{"formula": "Mg-Zr-Sn compound MgZr₂Sn", "sg": "I4/mmm, #139", "case": "119Sn Mössbauer resonance", "xc": "DFT-r2SCAN", "isomer shift against CaSnO3 or SnO2 (Sn) [mm/s]": 1.55, "quadrupole splitting (Sn) [mm/s]": 0.54, "field gradient Vzz (Sn) [×10²¹ V/m²]": -6.53, "field gradient's asymmetry (Sn)": 0.00}
{"formula": "indium niobium chloride In₂Nb₃Cl₉", "sg": "C2/m, #12", "xc": "DFT-r2SCAN", "band centre from the valence band top (filled shells, Cl 3p) [eV]": -4.49}
{"formula": "Na2Sc2HfSe6", "sg": "C2/m", "xc": "r2SCAN+rVV10", "formation energy [eV/atom]": -1.76}
{"formula": "Hf3Co", "sg": "Imm2", "xc": "DFT-r2SCAN", "site moments (Co) [μB]": 0.82}
{"formula": "SrNi2In", "sg": "R-3m", "xc": "DFT-r2SCAN", "absorption of a small sphere in water (400 to 700 nm) [μm²/μm³]": 24, "absorption of a small sphere in water (700 to 1350 nm) [μm²/μm³]": 8.1}
{"formula": "perovskite holmium scandium oxide", "xc": "DFT-r2SCAN", "mean Bader basin volume (Ho) [Å³]": 13.1, "mean Bader basin volume (Sc) [Å³]": 8.1, "mean Bader basin volume (O) [Å³]": 13.1}
{"formula": "Ce-Ni-Os compound Ce₂Ni₃Os", "sg": "R3̄m, #166", "xc": "DFT-r2SCAN", "reflectance (450 nm) [%]": 58, "reflectance (550 nm) [%]": 64, "reflectance (633 nm) [%]": 65, "reflectance (650 nm) [%]": 64}
{"formula": "Y-Rh-Ir-Ga compound Y₂RhIr₃Ga₄", "sg": "P4̄m2, #115", "xc": "DFT-r2SCAN", "states at the Fermi level [per eV per atom]": 0.43}
{"formula": "KTlAgBr6", "sg": "C2", "xc": "r2SCAN+rVV10", "sizes of spin moments (with spin-orbit coupling, Ag) [μB]": 0.31}
{"formula": "Ra₂DyCu₂CoO₇", "sg": "Pmmm, #47", "xc": "r2SCAN+U", "hole mass (along b) [m_e]": 0.39, "hole mass (along a) [m_e]": 0.39}
{"formula": "magnesium scandium zirconium nitride MgSc₃Zr₂N₆", "sg": "C2/m, #12", "xc": "DFT-r2SCAN", "bulk modulus [GPa]": 219}
{"formula": "C8H4N2", "sg": "P21/c", "xc": "r2SCAN+rVV10", "electrons per atom (filled shells, C 2p)": 2.7, "band centre from the valence band top (filled shells, C 2p) [eV]": -4.34, "electrons per atom (filled shells, H 1s)": 0.7, "band centre from the valence band top (filled shells, H 1s) [eV]": -5.27, "electrons per atom (filled shells, N 2p)": 3.5, "band centre from the valence band top (filled shells, N 2p) [eV]": -2.61}